{"compound": "BeHg3S4", "space_group": "I-42m", "system": "+0.5% biaxial strain in the (001) plane", "method": "DFT-HSE06", "remark": "without LO-TO splitting", "top optical phonon [cm-1]": 489}